Calculated properties

1. α-cristobalite SiO₂(101) surface with 4.9 single silanol groups per nm², C atom (in C3H10N, which has no bond to the surface; bonded to 3 H and C) of reacted HNEtMe (turned into C3H10N (with H from the slab, with no bond to the surface)), coverage 0.61 × 10¹⁴ cm⁻²: PBEsol ΔSCF on r²SCAN+rVV10 geometries (remark: not checked against measurements; other products may be lower) core-level C 1s binding-energy shift (relative to C bonded to 3 H and C in gaseous HNEtMe) 0.35 eV